DFT results

At the r2SCAN level, Ag2GaAlO4 in P-3m1 shows a r2SCAN Boltzmann-transport lattice thermal conductivity κ_l along the best-conducting direction at 300 K of 27.91 W/(m·K) and a r2SCAN gain in phonon thermal conductivity at 300 K with all elements monoisotopic of 1.71 %.

At the r2SCAN level, CdSc2S4 in Fd-3m shows a r2SCAN Boltzmann-transport lattice thermal conductivity κ_l along the best-conducting direction at 300 K of 6.78 W/(m·K).

At the r²SCAN+rVV10 level, Ca2TeSe in R3m shows a r2SCAN Boltzmann-transport lattice thermal conductivity κ_l along the best-conducting direction at 300 K of 2.77 W/(m·K).

At the r2SCAN level, MgSiAsP in I212121 shows a r2SCAN Boltzmann-transport lattice thermal conductivity κ_l along the best-conducting direction at 300 K of 19.09 W/(m·K).

According to r²SCAN+rVV10, TlIn5S6 in P21/m has a r2SCAN Boltzmann-transport lattice thermal conductivity κ_l along the best-conducting direction at 300 K of 0.96 W/(m·K).

At the r2SCAN level, GaP (temperature: 300, grain: 1) shows a r2SCAN Boltzmann-transport lattice thermal conductivity κ_l along the best-conducting direction at 300 K of 102.07 W/(m·K), an average LTC at 300 K excluding isotope scattering, from r2SCAN Boltzmann transport calculations of 112.97 W/(m·K), a Γ_4ph/Γ_total of heat-carrying phonons at 300 K (r2SCAN, BTE) of 14.8 %, a phonon MFP at 50% of cumulative κ_L at 300 K from the Boltzmann transport equation with r2SCAN of 730.7 nm, a r2SCAN phonon thermal conductivity in the a direction at 300 K from Boltzmann transport theory of 102.07 W/(m·K) and a r2SCAN lattice thermal conductivity κ_L in the b direction at 300 K from the phonon Boltzmann equation of 102.07 W/(m·K). In the lab, it shows a thermal conductivity of 0.8 W/(cm K) (zincblende, 300 K).

According to r²SCAN+rVV10, cinnabar (HgS) in P3_221 has a r2SCAN Boltzmann-transport lattice thermal conductivity κ_l along the best-conducting direction at 300 K of 1.58 W/(m·K).

At the r2SCAN level, ScAlCO in R-3m (temperature: 300) shows a r2SCAN Boltzmann-transport lattice thermal conductivity κ_l along the best-conducting direction at 300 K of 18.18 W/(m·K), an average LTC at 300 K excluding isotope scattering, from r2SCAN Boltzmann transport calculations of 17.53 W/(m·K), a Γ_4ph/Γ_total of heat-carrying phonons at 300 K (r2SCAN, BTE) of 4.2 %, a phonon MFP at 50% of cumulative κ_L at 300 K from the Boltzmann transport equation with r2SCAN of 61.6 nm, a r2SCAN phonon thermal conductivity in the a direction at 300 K from Boltzmann transport theory of 18.18 W/(m·K) and a r2SCAN lattice thermal conductivity κ_L in the b direction at 300 K from the phonon Boltzmann equation of 18.18 W/(m·K).

At the r2SCAN level, Cd3Zr2O7 in Cmc2_1 shows a r2SCAN Boltzmann-transport lattice thermal conductivity κ_l along the best-conducting direction at 300 K of 2.28 W/(m·K).

At the r2SCAN level, Dy3Cu3Sb4 in I-43d shows a r2SCAN Boltzmann-transport lattice thermal conductivity κ_l along the best-conducting direction at 300 K of 2.13 W/(m·K).

At the r2SCAN level, Gd4Te7 in P-42m (temperature: 300) (remark: without scattering by electrons or spins; metallic, and in good metals electrons carry most of the heat; the lattice part leaves out scattering by electrons, so may be too high) shows a r2SCAN Boltzmann-transport lattice thermal conductivity κ_l along the best-conducting direction at 300 K of 2.90 W/(m·K), an average LTC at 300 K excluding isotope scattering, from r2SCAN Boltzmann transport calculations of 2.72 W/(m·K), a r2SCAN phonon thermal conductivity in the a direction at 300 K from Boltzmann transport theory of 2.90 W/(m·K), a r2SCAN lattice thermal conductivity κ_L in the b direction at 300 K from the phonon Boltzmann equation of 2.90 W/(m·K) and a lattice contribution to the c-axis thermal conductivity at 300 K from Boltzmann transport theory at the r2SCAN level of 2.19 W/(m·K).

According to r2SCAN, Lu3AlO6 in R-3 has a r2SCAN Boltzmann-transport lattice thermal conductivity κ_l along the best-conducting direction at 300 K of 11.95 W/(m·K) and a r2SCAN gain in phonon thermal conductivity at 300 K with all elements monoisotopic of 0.02 %.

At the r²SCAN+rVV10 level, In4Se3S in Cm (temperature: 300) shows a r2SCAN Boltzmann-transport lattice thermal conductivity κ_l along the best-conducting direction at 300 K of 10.67 W/(m·K), an average LTC at 300 K excluding isotope scattering, from r2SCAN Boltzmann transport calculations of 7.33 W/(m·K), a Γ_4ph/Γ_total of heat-carrying phonons at 300 K (r2SCAN, BTE) of 15.0 %, a phonon MFP at 50% of cumulative κ_L at 300 K from the Boltzmann transport equation with r2SCAN of 89.3 nm, a r2SCAN phonon thermal conductivity in the a direction at 300 K from Boltzmann transport theory of 1.71 W/(m·K) and a r2SCAN lattice thermal conductivity κ_L in the b direction at 300 K from the phonon Boltzmann equation of 10.67 W/(m·K).

According to r2SCAN, AcTaO4 in Cmc2_1 has a r2SCAN Boltzmann-transport lattice thermal conductivity κ_l along the best-conducting direction at 300 K of 5.31 W/(m·K).

At the r2SCAN level, La2MgGeO6 in P2_1/c (temperature: 300) shows a r2SCAN Boltzmann-transport lattice thermal conductivity κ_l along the best-conducting direction at 300 K of 3.96 W/(m·K), an average LTC at 300 K excluding isotope scattering, from r2SCAN Boltzmann transport calculations of 3.57 W/(m·K), a Γ_4ph/Γ_total of heat-carrying phonons at 300 K (r2SCAN, BTE) of 9.0 %, a phonon MFP at 50% of cumulative κ_L at 300 K from the Boltzmann transport equation with r2SCAN of 15.8 nm, a r2SCAN phonon thermal conductivity in the a direction at 300 K from Boltzmann transport theory of 3.84 W/(m·K) and a r2SCAN lattice thermal conductivity κ_L in the b direction at 300 K from the phonon Boltzmann equation of 3.96 W/(m·K).

According to r²SCAN+rVV10, Al2Te2Se in Cc has a r2SCAN Boltzmann-transport lattice thermal conductivity κ_l along the best-conducting direction at 300 K of 6.43 W/(m·K).

At the r2SCAN level, ZrNF in P2_1/c shows a r2SCAN Boltzmann-transport lattice thermal conductivity κ_l along the best-conducting direction at 300 K of 9.19 W/(m·K).

At the r2SCAN level, AgCuTiTe3 in C2/m shows a r2SCAN Boltzmann-transport lattice thermal conductivity κ_l along the best-conducting direction at 300 K of 1.95 W/(m·K).

According to r2SCAN, ZnBeO2 in Pna2_1 (temperature: 300) has a r2SCAN Boltzmann-transport lattice thermal conductivity κ_l along the best-conducting direction at 300 K of 23.97 W/(m·K), an average LTC at 300 K excluding isotope scattering, from r2SCAN Boltzmann transport calculations of 24.07 W/(m·K), a Γ_4ph/Γ_total of heat-carrying phonons at 300 K (r2SCAN, BTE) of 4.0 %, a phonon MFP at 50% of cumulative κ_L at 300 K from the Boltzmann transport equation with r2SCAN of 199.4 nm, a r2SCAN phonon thermal conductivity in the a direction at 300 K from Boltzmann transport theory of 20.78 W/(m·K) and a r2SCAN lattice thermal conductivity κ_L in the b direction at 300 K from the phonon Boltzmann equation of 23.96 W/(m·K).

At the r²SCAN+rVV10 level, Ga2SiTe in I-42d shows a r2SCAN Boltzmann-transport lattice thermal conductivity κ_l along the best-conducting direction at 300 K of 12.75 W/(m·K).

At the r2SCAN level, 27R-SiC in R3m shows a r2SCAN Boltzmann-transport lattice thermal conductivity κ_l along the best-conducting direction at 300 K of 398.86 W/(m·K) and a r2SCAN gain in phonon thermal conductivity at 300 K with all elements monoisotopic of 12.8 %.

At the r²SCAN+rVV10 level, AgHg2AlTe4 in I-42m shows a r2SCAN Boltzmann-transport lattice thermal conductivity κ_l along the best-conducting direction at 300 K of 0.59 W/(m·K).

According to r2SCAN, Sc2MoO6 in P321 (temperature: 300) has a r2SCAN Boltzmann-transport lattice thermal conductivity κ_l along the best-conducting direction at 300 K of 3.36 W/(m·K), an average LTC at 300 K excluding isotope scattering, from r2SCAN Boltzmann transport calculations of 3.07 W/(m·K), a Γ_4ph/Γ_total of heat-carrying phonons at 300 K (r2SCAN, BTE) of 7.6 %, a phonon MFP at 50% of cumulative κ_L at 300 K from the Boltzmann transport equation with r2SCAN of 24.5 nm, a r2SCAN phonon thermal conductivity in the a direction at 300 K from Boltzmann transport theory of 2.90 W/(m·K) and a r2SCAN lattice thermal conductivity κ_L in the b direction at 300 K from the phonon Boltzmann equation of 2.90 W/(m·K).

At the r2SCAN level, BaIn2P2 in P2_1/m shows a r2SCAN Boltzmann-transport lattice thermal conductivity κ_l along the best-conducting direction at 300 K of 4.41 W/(m·K).